Simulation summary

## Ba2Au3Sn6 [P-62m, No. 189]
r2SCAN meta-GGA results
N_5d(E_F) of Ba in states/(eV·Ba atom): 0.35
N_5d(E_F) of Au in states/(eV·Au atom): 0.087
N_5s(E_F) of Sn in states/(eV·Sn atom): 0.075
N_5p(E_F) of Sn in states/(eV·Sn atom): 0.32